First-principles data

Calculations on CO(ads) on clean Ru(0001) (molecular adsorbate, areal density 0.99 nm⁻²) with r2SCAN+rVV10 yield a net Bader charge on the adsorbate of -0.25 e and a work function change on adsorption of 0.19 eV.
With CCSD(T)//ωB97X-D3(BJ), we obtain for the gas-phase dissociative ionization e⁻ + TeH(NEtMe) → Te(NEtMe)⁺ + H + 2 e⁻ (remark: not checked against measurements; a ground state's spin is unsure) a thermochemical threshold energy at 0 K of 9.79 eV.
With PBEsol ΔSCF on r2SCAN+rVV10 geometries, we obtain for θ-TaN(0001), with a full layer of NH in the places of the next N (remark: its lab check passed, but had no case like this; an idealized termination; its calibration, in a metal, may not carry over) a core-level Ta 4f7/2 binding energy (interior line, in the bulk, from the Fermi level, calibrated to one measured line) of 23.30 eV.
Calculations on the reaction Si-H* + SiCl4 → Si-Cl* + SiHCl3 on Si(100)-(2×1) with H-Si-Si-H surface dimers (one H per dimer atom) (slab cell with a surface area of 1.18 nm²) with r2SCAN+rVV10 yield a Si-Cl distance at the transition state (a bond that the reaction forms) of 2.36 Å, a Si-H distance at the transition state (a bond that the reaction forms) of 1.59 Å, a Si-H distance at the transition state (a bond that the reaction breaks) of 1.86 Å, a Si-Cl distance at the transition state (a bond that the reaction breaks) of 2.23 Å, a lower bound on the transition state's imaginary frequency of 123 cm-1 and a zero-point correction to the transition-state energy (relative to the separated reactants) of 0.01 eV.
With optB88-vdW//rev-vdW-DF2, we obtain for the reaction NH3* → NH2* + H* on Mo(110) precovered with 2.7 CH2CHCH2 per nm² (1.12 nm² cell) (remark: the same calculation in rev-vdW-DF2 missed its lab check on clean surfaces' barriers; the barrier may be too high, as the path starts above the reactants' lowest state) an activation barrier from the adsorbed reactant of 0.87 eV, a reverse activation barrier from the separately adsorbed products of 1.82 eV and an energy of the transition state less that on the clean surface, both relative to the gas of 0.30 eV.
With r2SCAN-D4//ωB97X-D3(BJ), we obtain for the gas-phase dissociation AlCl(NEt2) → Al(NEt2) + Cl (remark: not checked against measurements) a bond dissociation energy at 0 K of 3.65 eV.
With collision-limit rate theory on ωB97M-V//ωB97X-D3(BJ), we obtain for gas-phase ligand exchange between ZrCl<sub>4</sub> and AlH(CH<sub>3</sub>)<sub>2</sub> to form ZrHCl<sub>3</sub> and Al(CH<sub>3</sub>)<sub>2</sub>Cl (remark: not checked against measurements; no saddle was found, and the real rate may be far lower) a log10 of an upper bound on the rate constant in cm³ molecule⁻¹ s⁻¹ (100 °C, high-pressure limit) of -11.9, a log10 of an upper bound on the rate constant in cm³ molecule⁻¹ s⁻¹ (200 °C, high-pressure limit) of -11.2, a log10 of an upper bound on the rate constant in cm³ molecule⁻¹ s⁻¹ (300 °C, high-pressure limit) of -10.7 and a log10 of an upper bound on the rate constant in cm³ molecule⁻¹ s⁻¹ (400 °C, high-pressure limit) of -10.4.
With HSE06, we obtain for an antimony substitutional on gallium in gallium nitride (most favourable atomic arrangement for each defect charge) (remark: not checked against measurements) a lowest principal value of the elastic dipole (positive if it expands the crystal) (charge +2, Fermi level at the valence band top) of 5.5 eV, a middle principal value of the elastic dipole (positive if it expands the crystal) (charge +2, Fermi level at the valence band top) of 11.2 eV and a highest principal value of the elastic dipole (positive if it expands the crystal) (charge +2, Fermi level at the valence band top) of 11.2 eV.
With optB88-vdW//rev-vdW-DF2, we obtain for SiH<sub>3</sub>Br(ads) on Si-terminated MoSi<sub>2</sub>(112), tetragonal phase (remark: the same calculation in rev-vdW-DF2 missed its lab check) an adsorption energy (negative if bound) of -0.46 eV and a formation energy (against SiH4(g), HBr(g) and H2(g)) of -1.22 eV.
With HSE06 on r2SCAN+rVV10 geometries, we obtain for In-doped rocksalt Al<sub>0.83</sub>Sc<sub>0.17</sub>N with 16.7% of the cation sites substituted (unstressed, disorder represented by a single Al<sub>32</sub>Sc<sub>8</sub>In<sub>8</sub>N<sub>48</sub> quasirandom cell) (remark: not checked against measurements) a highest filled level relative to the wurtzite phase's (aligned at the anions) of 0.78 eV and a lowest empty level relative to the wurtzite phase's (aligned at the anions) of 0.44 eV.
With scalar-relativistic r2SCAN, we obtain for an isolated neutral Li–Ba atom pair (lowest state identified, spin-unrestricted SCF) a net number of unpaired spins (0.1 Å apart) of 3, a net number of unpaired spins (0.125 Å apart) of 3, a net number of unpaired spins (0.15 Å apart) of 3, a net number of unpaired spins (0.2 Å apart) of 3, a net number of unpaired spins (0.25 Å apart) of 3 and a net number of unpaired spins (0.3 Å apart) of 3.
With PBEsol ΔSCF on r2SCAN+rVV10 geometries, we obtain for an F atom (bonded to Mo) of intact adsorbed MoF6 on surface-hydroxylated (0001) α-Al<sub>2</sub>O<sub>3</sub> (areal density of bridging OH = 15.3 nm⁻²) (areal coverage of 0.73 per square nanometer) (remark: its lab check passed, but had no case like this; a bond of the surface opens; less sure, as electrons probably drifted into a level that the hole pulls down; a charge-transfer final state, so the main line may lie higher) a core-level F 1s binding energy (from the vacuum level of the adsorbate-free surface, calibrated to one measured line) of 689.24 eV.
Calculations on one added water molecule (whole or as two hydroxyls) in amorphous In-Zn oxide (In:Zn = 1:3) (charge 0, as two hydroxyls, with O bonded to Zn at 1.95 Å, Zn at 2.09 Å, Zn at 2.13 Å, and O bonded to Zn at 2.01 Å, In at 2.19 Å, Zn at 2.46 Å) with r²SCAN (remark: a learned potential made the glass) yield a highest harmonic wavenumber of the defect's atoms, with the host held of 3403 cm-1 and a mean Bader charge of that O of -1.29 e.
With r2SCAN with a full core hole, we obtain for an O atom (of a hydroxyl; neighbours In at 2.19 Å (which has 6 O), In at 2.20 Å (6 O); H at 0.965 Å; 0.97 Å from the defect) at interstitial H (charge +1; as a hydroxyl; nearest metals In at 2.7 Å, In at 2.7 Å, Ga at 2.9 Å, In at 3.6 Å and Ga at 4.0 Å) in low-density a-InGaZnO<sub>4</sub> (ρ = 5.53 g/cm³) (remark: such values missed their lab check; a learned potential made the glass) a shift of the onset of the O K-edge absorption (relative to the same atom without the defect) of 1.45 eV and a shift of the centroid of the O K-edge absorption (relative to the same atom without the defect) of 0.77 eV.
With LAK on r2SCAN geometries, we obtain for a Zn atom (bonded to 4 O; 3.24 Å from the defect) at an O vacancy holding one H (charge +1; as H on metal; the missing O was bonded to 1 In and 3 Zn; nearest metals In at 2.0 Å, Zn at 2.1 Å, Zn at 2.2 Å, Zn at 2.7 Å and Zn at 3.2 Å) in amorphous In-Ga-Zn-O (In:Ga:Zn = 3:1:1) (remark: such values missed their lab check; a learned potential made the glass) a quadrupole coupling C_Q of ⁶⁷Zn of -17.5 MHz.
With harmonic transition-state theory on r2SCAN+rVV10//rev-vdW-DF2, we obtain for the decomposition of chemisorbed or physisorbed Ti(NH)I<sub>2</sub> to surface-bound Ti(NH)I and I on N/Ti-terminated TiN(100) (remark: the same calculation in rev-vdW-DF2 missed its lab check on barriers; no saddle was found on the path) a log10 of the forward rate constant in s⁻¹ (200 °C) of 5.6, a log10 of the forward rate constant in s⁻¹ (300 °C) of 7.1, a log10 of the forward rate constant in s⁻¹ (400 °C) of 8.1 and a log10 of the backward rate constant in s⁻¹ (300 °C, per site at unit coverages) of 12.7.
With optB88-vdW//r2SCAN+rVV10, we obtain for a full inhibitor layer of butanal (bound by butanal + H* → C4H9O*) on hydroxylated ZrO<sub>2</sub>(-111) in the monoclinic phase, with 4.5 bridging OH/nm² (3.0 molecules per nm² in a 1.33 nm² surface cell) (remark: r2SCAN+rVV10 missed its lab check on layers' densities and losses) a mean reaction energy per molecule of -1.41 eV and a reaction energy of putting back the most weakly held molecule of -1.35 eV.
With r2SCAN+rVV10//rev-vdW-DF2, we obtain for an adlayer of CHC on Ir(111) (1.03 nm² cell) (remark: the surface itself rearranges; at best metastable in rev-vdW-DF2; a forced packing, past saturation) a mean formation energy per adsorbate (9.7 per nm², against CH4(g) and H2(g)) of 3.94 eV.
Calculations on the reaction N(surface) + 3 HF(g) → 3 F(surface) + NH3(g) on restructured clean β-Si<sub>3</sub>N<sub>4</sub>(0001) after N-to-F exchange of 0.7 N nm⁻² at 3 F per N removed (A = 1.50 nm² per surface cell) with rev-vdW-DF2//r2SCAN+rVV10 (remark: not checked against measurements; a rebuilt layer, which a real surface needn't reach; its edge-sharing tetrahedra may be unusually reactive) yield a mean reaction energy (from zero up to this coverage) of -7.42 eV.
With r2SCAN with HSE06 band edges, we obtain for an arsenic substitutional on oxygen in tetragonal lead titanate (space group P4mm) (at the 1b Wyckoff position with 1 Ti nearest neighbours, average distance 1.76 Å) (remark: a charge may not be stable; the host's gap is unsure; this method missed its lab check) a transition level above valence band (+1/0) of 1.49 eV, a transition level below conduction band (+1/0) of 1.56 eV, a transition level above valence band (0/-1) of 1.50 eV and a transition level below conduction band (0/-1) of 1.56 eV.
With LDA, we obtain for t-phase HfO<sub>2</sub> (space group P42/nmc) with 3.12 cation% In and 3.12 cation% Ta (unstressed, disorder represented by a single Hf<sub>30</sub>InTaO<sub>64</sub> quasirandom cell) (remark: not checked against measurements) a shortest edge of the pseudocubic cell of 5.004 Å, a middle edge of the pseudocubic cell of 5.005 Å and a longest edge of the pseudocubic cell of 5.113 Å.
With rev-vdW-DF2//r2SCAN+rVV10, we obtain for the reaction [C2H3O2]* + Ru(EtCp)(NC4H4) → EtCp* + [C2H3O2]Ru(NC4H4) (Ru(EtCp)(NC4H4) = (ethylcyclopentadienyl)(pyrrolyl)ruthenium) at a full inhibitor layer of acetic acid (bound by AcOH + OH* → C2H3O2* + H2O; 3.4 per nm²) on non-crystalline SiO<sub>2</sub> with 4.1 surface OH groups per square nanometer (slab cell with a surface area of 1.45 nm²) (remark: not checked against measurements; a higher saddle may lie on the way; from a constrained structure, not a true saddle; one patch of a glass that a learned potential made; the slab has a lower form) a transition-state energy (relative to the separated reactants) of 2.04 eV and an activation barrier (from the adsorbed state) of 2.66 eV.
With ωB97M-V//ωB97X-D3(BJ), we obtain for the gas-phase dissociative ionization e⁻ + RhOBr → RhO⁺ + Br + 2 e⁻ (remark: not checked against measurements) a thermochemical threshold energy at 0 K of 11.24 eV.
Calculations on a sodium substitutional on zinc in zinc oxide (-1 charge state, 1 × 10²⁰ defects per cm³, excluding scattering by free carriers, isotropic average) with HSE06 (partly with r2SCAN force constants) + T-matrix and Boltzmann transport (remark: the same calculation in r2SCAN missed its lab check on dopants that give free carriers; the defect's scattering is probably a little low) yield a lattice thermal conductivity at 300 K (with only the defect's force-constant change) of 43.6 W/(m K).